Calculated properties

RPBE-D3//r2SCAN+rVV10 run on B2H6 adsorbed on the α-cristobalite SiO2 (101) surface with 2.4 OSiMe3 nm⁻² and 2.4 OH nm⁻², intact molecule, surface coverage 0.61 nm^-2 (remark: not checked against measurements; one of several forms of this termination) finished: E_ads (negative for stable adsorption) = -0.29 eV
rev-vdW-DF2//r2SCAN+rVV10 run on CH2F2 adsorbed on silicon (100)-(2×1) terminated with one H per dimer atom, intact molecule, surface coverage 0.85 nm^-2 (remark: not checked against measurements) finished: E_ads (negative for stable adsorption) = -0.18 eV
RPBE-D3//r2SCAN+rVV10 run on adsorption system of SnCl2 on hydroxylated Al2O3(0001) (α phase), 15.3 bridging OH nm^-2, intact molecule, surface coverage 0.73 nm^-2 (remark: not checked against measurements) finished: E_ads (negative for stable adsorption) = -1.67 eV
RPBE-D3//r2SCAN+rVV10 run on SiMe3Cl adsorbed on amorphous HfO2 with 6.7 F per nm², intact molecule, surface coverage 0.84 nm^-2 (remark: not checked against measurements; one small patch, and a learned potential made the glass; the surface is metastable, as it has a lower form) finished: E_ads (negative for stable adsorption) = -0.87 eV